Computed values

- hexagonal Al2CuAgO4 (space group No. 187): RPA@r2SCAN formation energy -2.29 eV atom⁻¹
- Ta5Nb4 (space group I4/mmm): r2SCAN meta-GGA formation energy 0.00 eV atom⁻¹
- trigonal HgB2C8N8 (space group No. 164): PBEsol+D3(BJ) (remark: doubtful: it includes the strain energy of another functional's geometry) formation energy 0.43 eV atom⁻¹
- orthorhombic Pb3SiC (space group No. 46): TPSS (remark: doubtful: it includes the strain energy of another functional's geometry) formation energy 0.54 eV atom⁻¹
- tetragonal Pb3SeTe2 (space group No. 139): DFT (PBEsol) formation energy -0.41 eV atom⁻¹
- TiNi4Sn3 (space group I4/mmm): DFT (PBEsol) formation energy -0.27 eV atom⁻¹
- Ga2Al3PAs4 (space group Imm2): DFT (PBEsol) formation energy -0.40 eV atom⁻¹
- monoclinic C4H7BrINTe2 (space group No. 9): DFT (PBEsol) formation energy -0.07 eV atom⁻¹